Calculated properties

crystal	space group	system	method	remark	result	observed
VS2	P-3m1	ultrathin sheet, 2 layers	DFT (LDA)	-	density of states within about 0.2 eV of the Fermi level 0.696 states/eV per atom	-
β-NaFeO2-type ZnGeN2	-	(100) surface, 13.5 Å film	HSE06@PBE	-	electron affinity 3.96 eV	-
WMo3	C2/m	(100) surface, 4.4 Å film	rev-vdW-DF2	doubtful: it includes the strain energy of another functional's geometry	surface energy 3.16 J/m²	-
fcc Zr	-	(001) surface, 4.5 Å film	MACE-MPA-0 (machine-learned potential)	-	surface energy 1.26 J/m²	Zr (α (hcp), P63/mmc): mean surface energy 1.9 J/m²
Si3GeCSn	Cm	-	PET-OMat-S (machine-learned potential)	-	volume 19.2 Å³ per atom	-
SnGeSb2Se2Te3	Cm	(010) surface, 5.9 Å film	rSCAN	-	electron affinity 3.71 eV	-
wilkmanite (Ni3Se4)	C2/m	(001) surface, 10.5 Å film	BLYP	-	work function 4.84 eV	-
IrPd2NiGe2	P-4m2	-	SevenNet-0 (machine-learned potential)	without LO-TO splitting	highest zone-center phonon 232 cm⁻¹	-
Sc4AlInN6	Pm	-	r2SCAN+D3(BJ)-ATM	doubtful	mean electronic relative permittivity 8.044	-
Sc3InN4	Pmmm	V_N (q = 0) center (site 1 of 3), 32-atom cell, from the pure elements	PET-OMat-S (machine-learned potential)	-	formation energy 3.97 eV	-
Sn2SiGe3	Cm	(010) surface, 6.4 Å film, hydrogen-capped	DFT-PBE	-	electron affinity 3.56 eV	-
Ga2Al2GeO8	C2/m	-	DFT-PBEsol	-	volume 10.3 Å³ per atom	-